gas-phase formation of W(HCOO)Br4 and HBr from WBr5 and HCOOH by protonolysis / ωB97X-V / W–O internuclear separation for the new bond in the first-listed product: 2.13 Å / Mayer bond order of the new W-O bond in the first product: 1.21 / Hirshfeld atomic charge of tungsten in product 1: 0.47 e
transition state 2 of the aqueous-phase WO2(OH)-OWO2OH + HF reaction (W–O scission, cluster model of WO3), 1 further explicit water, etchant at 1 mol/L, a path on which the metal first binds the new group; at this point: W-O breaks / B3LYP-D4/C-PCM (remark: the vibrations don't confirm a saddle) / interatomic distance r(W-O) for the bond to the departing group: 3.129 Å